{"compound": "amorphous In-Ga-O with In:Ga = 1:1", "system": "O atom (bonded to 2 In and 1 Ga; 3.23 Å from the defect) at an O vacancy (charge +2; the missing O was bonded to 3 Ga; nearest metals Ga at 2.2 Å, Ga at 2.2 Å, Ga at 2.8 Å, Ga at 2.9 Å and Ga at 3.5 Å)", "method": "HSE06 on r2SCAN geometries", "remark": "such values missed their lab check; a learned potential made the glass", "C_Q(¹⁷O) [MHz]": 6.38}
{"compound": "amorphous In-Zn-O with In:Zn = 5:1", "system": "O atom (neighbours In at 2.07 Å (which has 5 O), In at 2.14 Å (5 O), In at 2.17 Å (6 O), In at 2.64 Å (6 O); 2.57 Å from the defect) at an O vacancy with one H 2.8 Å away (charge -1; as H on metal; the missing O was bonded to 3 In; the metals nearest to the vacant site are In at 1.5 Å, In at 1.9 Å, In at 2.3 Å, In at 2.8 Å and In at 3.4 Å)", "method": "HSE06 on r2SCAN geometries", "remark": "such values missed their lab check; a learned potential made the glass; metals trap two of the electrons, and in HSE06 such forms are almost never as stable as charge +1", "C_Q(¹⁷O) [MHz]": 4.63, "EFG tensor asymmetry": 0.83}
{"compound": "amorphous Ga-Zn-O with Ga:Zn = 2:1", "system": "O atom (bonded to 3 Ga; 3.11 Å from the defect) at an O vacancy (charge +2; the missing O was bonded to 2 Ga and 1 Zn; nearest metals Zn at 1.9 Å, Ga at 1.9 Å, Ga at 3.0 Å, Zn at 3.3 Å and Ga at 3.5 Å)", "method": "HSE06 on r2SCAN geometries", "remark": "such values missed their lab check; a learned potential made the glass", "C_Q(¹⁷O) [MHz]": 4.82}
{"compound": "amorphous In-Zn-O with In:Zn = 1:2", "system": "O atom (bonded to 2 In and 1 Zn; 3.53 Å from the defect) at an O vacancy (charge +2; the missing O was bonded to 1 In and 3 Zn; nearest metals Zn at 2.1 Å, Zn at 2.3 Å, In at 2.6 Å, Zn at 2.9 Å and Zn at 2.9 Å)", "method": "DFT-r2SCAN", "remark": "such values missed their lab check; a learned potential made the glass", "C_Q(¹⁷O) [MHz]": 4.92, "EFG tensor asymmetry": 0.16}
{"compound": "a-In–Ga–Zn–O with cation ratio In:Ga:Zn = 1:4:1", "system": "O atom (bonded to 2 In and 1 Ga; to 1 In, 2 Ga and 1 Zn without the defect; 1.82 Å from the defect) at an O vacancy holding one H (charge -1; as H on metal; the missing O was bonded to 1 In, 2 Ga and 1 Zn; nearest metals Ga at 1.7 Å, Zn at 2.1 Å, In at 2.3 Å, Ga at 2.6 Å and Ga at 3.4 Å)", "method": "HSE06 on r2SCAN geometries", "remark": "such values missed their lab check; a learned potential made the glass; metals trap two of the electrons, and in HSE06 such forms are almost never as stable as charge +1; includes a lasting rearrangement of the glass", "C_Q(¹⁷O) [MHz]": 3.90}
{"compound": "amorphous Ga-Zn-O with Ga:Zn = 5:1", "system": "O atom (bonded to 3 Ga; 2.66 Å from the defect) at interstitial H (charge -1; as a hydroxyl; nearest metals Ga at 2.4 Å, Ga at 2.6 Å, Ga at 2.7 Å, Zn at 3.0 Å and Ga at 3.2 Å)", "method": "LAK on r2SCAN geometries", "remark": "such values missed their lab check; a learned potential made the glass; metals trap two of the electrons", "C_Q(¹⁷O) [MHz]": 4.71}
{"compound": "a-In2O3", "system": "O atom (bonded to 3 In; 2.69 Å from the defect) at an O vacancy with one H 2.6 Å away (charge -1; as H on metal; the missing O was bonded to 4 In; the metals nearest to the vacant site are In at 1.8 Å, In at 2.1 Å, In at 2.3 Å, In at 3.0 Å and In at 3.9 Å)", "method": "LAK on r2SCAN geometries", "remark": "such values missed their lab check; a learned potential made the glass; it may ionize in a larger cell; metals trap two of the electrons, and in HSE06 such forms are almost never as stable as charge +1", "C_Q(¹⁷O) [MHz]": 3.45}
{"compound": "a-In–Ga–Zn–O with cation ratio In:Ga:Zn = 4:1:1", "system": "O atom (bonded to 1 In and 2 Ga; 3.21 Å from the defect) at an O vacancy (charge 0; the missing O was bonded to 2 In and 1 Ga; nearest metals In at 1.3 Å, In at 1.9 Å, Ga at 2.6 Å, Zn at 3.1 Å and In at 3.9 Å)", "method": "DFT-r2SCAN", "remark": "such values missed their lab check; a learned potential made the glass; the sign means little, as η is near 1", "C_Q(¹⁷O) [MHz]": -4.87, "EFG tensor asymmetry": 1}
{"compound": "a-In–Ga–Zn–O with cation ratio In:Ga:Zn = 1:3:6", "system": "O atom (bonded to 4 Zn; 3.69 Å from the defect) at an O vacancy holding two H (charge 0; as two H on metals; the missing O was bonded to 2 Ga and 1 Zn; nearest metals Ga at 1.8 Å, Ga at 1.9 Å, Zn at 2.5 Å, Ga at 2.6 Å and Zn at 3.2 Å)", "method": "HSE06 on r2SCAN geometries", "remark": "such values missed their lab check; a learned potential made the glass", "C_Q(¹⁷O) [MHz]": 1.28}
{"compound": "amorphous In-Ga-O with In:Ga = 3:1", "system": "O atom (bonded to 3 In; 3.34 Å from the defect) at interstitial H (charge -1; as a hydroxyl; nearest metals In at 2.4 Å, In at 2.6 Å, In at 2.8 Å, In at 2.8 Å and In at 3.5 Å)", "method": "LAK on r2SCAN geometries", "remark": "such values missed their lab check; a learned potential made the glass; it may ionize in a larger cell; metals trap two of the electrons, and in HSE06 such forms are almost never as stable as charge +1; includes a lasting rearrangement of the glass", "C_Q(¹⁷O) [MHz]": 4.64}
{"compound": "amorphous In-Zn-O with In:Zn = 1:3", "system": "O atom (bonded to 1 In and 3 Zn; 3.14 Å from the defect) at an O vacancy holding one H (charge -1; as H on metal; the missing O was bonded to 1 In and 3 Zn; nearest metals In at 1.7 Å, Zn at 1.9 Å, Zn at 2.0 Å, Zn at 2.2 Å and Zn at 3.1 Å)", "method": "DFT-r2SCAN", "remark": "such values missed their lab check; a learned potential made the glass; it may ionize in a larger cell; metals trap two of the electrons, and in HSE06 such forms are almost never as stable as charge +1", "C_Q(¹⁷O) [MHz]": -2.46, "EFG tensor asymmetry": 0.30}
{"compound": "amorphous In-Ga-Zn oxide (In:Ga:Zn = 3:1:1)", "system": "O atom (bonded to 4 In at 2.05 to 2.31 Å), defect-free, quenched sample 5", "method": "HSE06 on r2SCAN geometries", "remark": "such values missed their lab check; a learned potential made the glass", "C_Q(¹⁷O) [MHz]": 2.20}